{"formula": "DyNiGe3", "sg": "No. 65", "xc": "r²SCAN", "elastic constant (C11) [GPa]": 197, "elastic constant (C12) [GPa]": 69.1, "elastic constant (C13) [GPa]": 49.7, "elastic constant (C22) [GPa]": 264, "elastic constant (C23) [GPa]": 52.5, "elastic constant (C33) [GPa]": 187}
{"formula": "CoSbSe", "sg": "P213", "xc": "r²SCAN", "elastic constant (C11) [GPa]": 247, "elastic constant (C12) [GPa]": 41.6, "elastic constant (C44) [GPa]": 74.5}
{"formula": "DyCuSi", "sg": "No. 194", "xc": "r²SCAN", "elastic constant (C11) [GPa]": 223, "elastic constant (C12) [GPa]": 57.4, "elastic constant (C13) [GPa]": 72.3, "elastic constant (C33) [GPa]": 116, "elastic constant (C44) [GPa]": 64.5}
{"formula": "La6AsS5", "sg": "No. 12", "xc": "r2SCAN+rVV10", "elastic constant (C44) [GPa]": 68.5, "elastic constant (C55) [GPa]": 68.2, "elastic constant (C66) [GPa]": 47.2, "elastic constant (C15) [GPa]": -29.4, "elastic constant (C25) [GPa]": 29.4, "elastic constant (C35) [GPa]": 0.2}